According to r2SCAN, from the Fermi surface, NaGeSi5 (Pnma) has a ⟨ωp⟩ of 3.76 eV. At the r2SCAN+rVV10 level, Al3LiSb2Te2 (P-4m2) shows a rigidity modulus of 21 GPa and a Young's modulus E of 53 GPa. According to r2SCAN+D4, 2H-MoTe2 (P63/mmc) has a mass per unit volume of 7.51 g/cm^3 and an energy relative to competing phases of -79 meV/atom. In the lab, it shows a density of 7.7 g/cm³. At the DFT-HSE06 level, ScTl3Si2Te6 (P-31c) shows a calculated energy band gap of 1.28 eV. According to r2SCAN+DMFT at 600 K, Ni2O3 (R-3c) (double counting: following, bands: r2scan, kelvin: 600) has a relative resistivity variation (assumed scattering rate 1/τ → 0.1/τ) of 19 % and an electronic contribution to the thermal conductivity of the paramagnetic phase at 600 K (DMFT) of 8.7 W m-1 K-1. According to DFT-r2SCAN, Ba2Zn5O7 (Cmc21) has a cell volume per atom of 14.3 Å^3/atom. According to DFT-r2SCAN, pyrite-type SiP2 (Pa-3) has a mass per unit volume of 3.19 g/cm^3, an energy relative to competing phases of 14 meV/atom, a cohesive energy (E_coh) of 3.96 eV/atom and a density of states at the Fermi level of 0.12 per eV per atom. At the DFT-r2SCAN level, coesite (SiO2) shows a mass per unit volume of 2.90 g/cm^3, an energy relative to competing phases of 14 meV/atom and a cohesive energy (E_coh) of 6.46 eV/atom. As measured, SiO2 (C2/c) has a density of 2270 kg/m³ (α tridymite) and a cohesive energy of 6.3685 eV per atom (coesite, 0 K).